Calculated properties

r2SCAN ΔSCF gives non-crystalline Ga-Zn oxide of metal composition Ga:Zn = 1:1 (defect-free, quenched sample 6) (remark: such values missed their lab check; a learned potential made the glass) a shift of the average ΔBE (O 1s − Ga 2p) from its value in crystalline β-Ga2O3 of -0.06 eV and a change in the site-averaged binding-energy spacing ΔEB(O 1s − Zn 2p) on going from crystalline ZnO to the sample of -0.13 eV.